Q: What does transition-state theory on RPBE//r2SCAN+rVV10 give for the reaction Cl* + H* → HCl(g) (recombinative desorption) with one atom from each of two neighbouring top atoms that aren't dimerised (SiH-Cl and SiH-H) on otherwise H-covered Si(001)-2×1 with its in-plane lattice constant strained by +1.5% (2.44 nm² cell) (remark: r2SCAN+rVV10 missed its lab check on barriers; a lower path may exist)?
A: The common logarithm of the reaction rate constant over the barrier (s⁻¹) at T = 400 °C is -1.9, the common logarithm of the reaction rate constant over the barrier (s⁻¹) at T = 600 °C is 1.5, the common logarithm of the reaction rate constant over the barrier (s⁻¹) at T = 800 °C is 3.7 and the common logarithm of the reaction rate constant over the barrier (s⁻¹) at T = 1000 °C is 5.2.

Task: estimate the r²SCAN result for P substituting for Si at the Σ3 (112)[1-10] symmetric tilt grain boundary in fluorite CoSi2 (substituting for Si 2.4 Å from the boundary plane, one solute atom per 1.04 nm²) (remark: not checked against measurements).
Answer: segregation energy relative to a substitutional site in bulk CoSi2 (negative = favorable segregation) 0.06 eV

Task: estimate the B2GP-PLYP-D3(BJ)//ωB97X-D3(BJ) result for the gas-phase ion-pair formation e⁻ + Si(CH2Ph)F3 → SiF3⁻ + CH2Ph⁺ + e⁻ (remark: not checked against measurements).
Answer: thermodynamic threshold energy at 0 K 8.53 eV

Q: What does RPBE + defect scattering theory give for an yttrium interstitial (Y_i) in YAl2 in Fd-3m (having pushed one Al off its site) (remark: not checked against measurements; less reliable, as a host atom has left its site)?
A: The dρ_0/dc (c → 0) is 68.3 μΩ cm per at.%.